We ran MACE-MPA-0+D3(BJ) (machine-learned potential) on ordered Si0.5Ge0.5O2 [C2221] and found that its energy relative to the composition-weighted average of SiO2 and GeO2 in their P41212 forms is 10.63 meV atom⁻¹. We ran PET-OMat-S (machine-learned potential) on SiGe3O8 [C2] and found that its energy relative to the composition-weighted average of SiO2 and GeO2 in their P41212 forms is 7.710 meV atom⁻¹.